Q: What does r²SCAN+SOC give for the (11-20) facet of C2 Ta1 Ti1 (space group #166) (7.7 Å thick layer) (remark: doubtful: it includes the strain energy of another functional's geometry)?
A: The specific surface energy is 3.69 J/m2.

Task: estimate the MEAM (force field) result for the (100) facet of Ni5 Pt1 (space group #12) (12.2 Å thick layer).
Answer: specific surface energy 1.50 J/m2